* O on hfac-precovered Ir(211) (1.6 hfac nm⁻²), 1.82 nm² cell, hfac: hexafluoroacetylacetonate: rev-vdW-DF2 total net Bader charge summed over the adsorbate atoms -0.73 e, adsorbate-induced work function change -0.04 eV, highest harmonic vibrational frequency of the adsorbate 564 cm-1
* CH3 on ethylbenzene-modified Mo(321) (1.2 ethylbenzene molecules nm⁻²), 1.67 nm² cell, PhEt: ethylbenzene: rev-vdW-DF2 total net Bader charge summed over the adsorbate atoms -0.50 e, adsorbate-induced work function change -0.06 eV, highest harmonic vibrational frequency of the adsorbate 2966 cm-1
* SiCl4 adsorbed on Si-terminated IrSi(011) (axes b < a < c) precovered with 10.2 P per nm², 1.57 nm² cell: rev-vdW-DF2 total net Bader charge summed over the adsorbate atoms -0.03 e, adsorbate-induced work function change -0.09 eV, highest harmonic vibrational frequency of the adsorbate 591 cm-1
* OOH adsorbed on Cl-precovered Rh(111) with 6.0 Cl atoms per nm², 1.01 nm² cell: rev-vdW-DF2 (remark: an adsorbed state may be short-lived) total net Bader charge summed over the adsorbate atoms -0.45 e, adsorbate-induced work function change 0.30 eV, highest harmonic vibrational frequency of the adsorbate 3247 cm-1
* XeF2 on clean MgO(100), coverage 0.71 per nm², intact: r2SCAN+rVV10 (remark: at best metastable, as a reacted form is lower in r2SCAN+rVV10) q_ads (Bader, net) -0.09 e, vacuum level shift upon adsorption -0.06 eV
* SiH2Cl2 adsorbed on Si-terminated PtSi(011) (axes b < a < c) precovered with 5.1 F per nm², 1.58 nm² cell: rev-vdW-DF2 total net Bader charge summed over the adsorbate atoms 0.03 e, adsorbate-induced work function change -0.08 eV, highest harmonic vibrational frequency of the adsorbate 2222 cm-1
* Ni(dmap) adsorbed on Ni/Si-terminated NiSi(111) precovered with 10.4 O per nm², 1.54 nm² cell, dmap: 1-dimethylamino-2-propoxide: rev-vdW-DF2 (remark: the surface itself rearranges; the layer rearranges into a lower form than its reference; the layer has a lower arrangement that the search missed; may include a further rebuilding of the surface) total net Bader charge summed over the adsorbate atoms -0.50 e, adsorbate-induced work function change -1.61 eV, highest harmonic vibrational frequency of the adsorbate 3072 cm-1
* ZrCp(NMe2)3 adsorbed on bare monoclinic HfO2(001), coverage 0.95 per nm², intact: r2SCAN+rVV10 (remark: partly dissociated, with a bond stretched by over 18%; the surface is metastable, as it has a lower form; a bond of the surface opens) q_ads (Bader, net) 0.15 e, vacuum level shift upon adsorption -0.82 eV
* SiHCl3/RhSi(011) (MnP-type, b < a < c setting, Si-terminated) with 7.6 Cl/nm² preadsorbed, 1.58 nm² cell: rev-vdW-DF2 total net Bader charge summed over the adsorbate atoms 0.01 e, adsorbate-induced work function change -0.17 eV, highest harmonic vibrational frequency of the adsorbate 2234 cm-1
* SiMe2(NMe2)2 adsorbed on bare wurtzite ZnO(10-10), coverage 0.75 per nm², intact: r2SCAN+rVV10 q_ads (Bader, net) 0.19 e, vacuum level shift upon adsorption -1.42 eV
* GaEt3 adsorbed on Si(111), with one Cl on each top Si atom, coverage 0.87 per nm², intact: r2SCAN+rVV10 q_ads (Bader, net) 0.01 e, vacuum level shift upon adsorption 0.05 eV
* SiH2I on Si-terminated C54 TiSi2(111) with a preadsorbed chlorine density of 10.3 × 10¹⁴ atoms/cm², 1.36 nm² cell: rev-vdW-DF2 (remark: the surface itself rearranges; the layer rearranges into a lower form than its reference; the layer has a lower arrangement that the search missed; may include a further rebuilding of the surface) total net Bader charge summed over the adsorbate atoms 0.16 e, adsorbate-induced work function change -0.01 eV, highest harmonic vibrational frequency of the adsorbate 2181 cm-1
* N2H4 adsorbed on the clean La2O3(0001) surface of the hexagonal phase, coverage 0.83 per nm², intact: r2SCAN+rVV10 q_ads (Bader, net) 0.02 e, vacuum level shift upon adsorption -0.44 eV
* SiH3N(CH3)2 adsorbed on Si-terminated TaSi2(10-12) precovered with 7.9 Cl per nm², 1.53 nm² cell: rev-vdW-DF2 (remark: the surface itself rearranges; the layer rearranges into a higher form than its reference, and a lower one may exist; an adsorbed state may be short-lived; it may split as it lands; the layer has a lower arrangement that the search missed; may include a further rebuilding of the surface) total net Bader charge summed over the adsorbate atoms -0.56 e, adsorbate-induced work function change -0.43 eV, highest harmonic vibrational frequency of the adsorbate 3090 cm-1
* SiH2I2 adsorbed on Ru/Si-terminated CsCl-type RuSi(110) precovered with 16.5 Ru per nm², 0.97 nm² cell: rev-vdW-DF2 (remark: the program warned about an electronic state; an adsorbed state may be short-lived; it may split as it lands) total net Bader charge summed over the adsorbate atoms 0.21 e, adsorbate-induced work function change -1.30 eV, highest harmonic vibrational frequency of the adsorbate 2180 cm-1
* RuO4 adsorbed on the clean Al(111) surface, coverage 0.91 per nm², intact: r2SCAN+rVV10 (remark: at best metastable, as a reacted form is lower in r2SCAN+rVV10; some Bader basins are ill defined) q_ads (Bader, net) -2.49 e
* SiH3SiH2SiH2 adsorbed on Si-terminated NiSi2(111) precovered with 15.6 Ni per nm², 1.15 nm² cell: rev-vdW-DF2 (remark: an adsorbate has partly split; an adsorbed state may be short-lived) total net Bader charge summed over the adsorbate atoms 0.35 e, adsorbate-induced work function change -0.11 eV, highest harmonic vibrational frequency of the adsorbate 2129 cm-1
* chlorine adatom on Si-terminated MoSi2(112) (tetragonal) bearing 4.0 preadsorbed PF3 groups per square nanometre, 1.24 nm² cell: rev-vdW-DF2 (remark: the surface itself rearranges; the layer rearranges into a lower form than its reference; an adsorbed state may be short-lived; the layer has a lower arrangement that the search missed; the search may have missed a lower arrangement of the layer) total net Bader charge summed over the adsorbate atoms -0.72 e, adsorbate-induced work function change -0.05 eV, highest harmonic vibrational frequency of the adsorbate 311 cm-1
* Rh(CH2CHCH2) on the Al-precovered (11.9 atoms nm⁻²), Al/Rh-terminated RhAl(110) surface, 1.01 nm² cell: rev-vdW-DF2 total net Bader charge summed over the adsorbate atoms -2.22 e, adsorbate-induced work function change -0.51 eV, highest harmonic vibrational frequency of the adsorbate 3103 cm-1
* OC(O)CHCO_ads on platinum (111): rev-vdW-DF2 total net Bader charge summed over the adsorbate atoms -0.45 e, ΔΦ (after minus before adsorption) at one adsorbate per 1.29 nm² 0.65 eV, highest harmonic vibrational frequency of the adsorbate 2990 cm-1
* SiH3N(CH3)2 adsorbed on Si-terminated CoSi2(111) precovered with 5.4 Co per nm², 1.12 nm² cell: rev-vdW-DF2 (remark: an adsorbed state may be short-lived; it may split as it lands) total net Bader charge summed over the adsorbate atoms 0.02 e, adsorbate-induced work function change -0.43 eV, highest harmonic vibrational frequency of the adsorbate 3032 cm-1
* RuCp2 adsorbed on fluorinated α-Al2O3(0001), with 5.1 terminal F and 5.1 bridging F per nm², coverage 0.73 per nm², intact: r2SCAN+rVV10 (remark: a bond of the surface opens) q_ads (Bader, net) 0.24 e, vacuum level shift upon adsorption -2.67 eV
* SiH3Cl adsorbed on Si-terminated Mo3Si(110) precovered with 8.9 Cl per nm², 1.35 nm² cell: rev-vdW-DF2 total net Bader charge summed over the adsorbate atoms 0.01 e, adsorbate-induced work function change -0.05 eV, highest harmonic vibrational frequency of the adsorbate 2199 cm-1
* COH adsorbed on the ZrAl3(110) surface, D0₂₃ structure, Al-terminated: rev-vdW-DF2 total net Bader charge summed over the adsorbate atoms -2.17 e, ΔΦ (after minus before adsorption) at one adsorbate per 1.47 nm² -0.10 eV, highest harmonic vibrational frequency of the adsorbate 3385 cm-1